DFT results

- Li2FeTe2 (space group C2/m): r2SCAN meta-GGA largest atomic magnetic moment 3.50 Bohr magnetons, magnetization 0.00 T, lowest energy among non-FM spin configurations, referenced to FM -8.7 meV per magnetic atom
- monoclinic LiCu5Al6Te12 (space group C2, No. 5), light: 520, lifetime: 1, gap: HSE06, bands: semilocal, shift: 0.12: HSE06, with r²SCAN's spin-orbit correction and a shift set by hand (remark: with an input set by hand) computed absorber band gap in the cell 2.30 eV
- orthorhombic LuAl3O6 (space group P212121, No. 19): r2SCAN meta-GGA ρ 6.17 g/cc, energy above the convex hull of competing phases 38 meV atom⁻¹, cohesion energy 6.65 eV/atom
- orthorhombic ZnAl2Se4 (space group Imma, No. 74): r2SCAN meta-GGA incompressibility 77 GPa; vs experimental value: ZnAl2Se4 (defect chalcopyrite, I-4): bulk modulus 43.7 GPa (second-order Birch-Murnaghan fit, high-pressure X-ray diffraction)
- Tb2FeCoSi2 (space group Pmn21): r2SCAN meta-GGA ΔHf -0.59 eV/atom
- orthorhombic Cu2ZnGa (space group Pmn21, No. 31), spin polarization neglected: r2SCAN meta-GGA volume per atom 12.8 Å³ per atom
- trigonal SnSbTe (space group P-3m1, No. 164): r2SCAN meta-GGA ρ 6.03 g/cc, energy above the convex hull of competing phases 3 meV atom⁻¹, cohesion energy 2.87 eV/atom, Fermi-level density of states 0.02 per eV per atom
- monoclinic SnTaO3 (space group C2, No. 5): r2SCAN meta-GGA net magnetization 0.00 Bohr magnetons per atom